amorphous SiO2 surface bearing 4.1 OH groups per nm², reaction O-[C3H9Si]* + AlMe3 → O-AlMe2* + [C3H9Si]Me (AlMe3 = trimethylaluminium) at a full inhibitor layer of (dimethylamino)trimethylsilane (bound by SiMe3(NMe2) + H* → SiC3H9* + C2H7N; 2.8 per nm²), less one molecule per cell,, 1.45 nm² cell / r2SCAN+rVV10 (remark: one patch of a glass that a learned potential made; the slab has a lower form) / net Bader charge of the reacting O atom at the TS -1.71 e / net Bader charge of the reacting Si atom at the TS 2.86 e / net Bader charge of the reacting Al atom at the TS 2.44 e / net Bader charge of the reacting C atom at the TS -0.73 e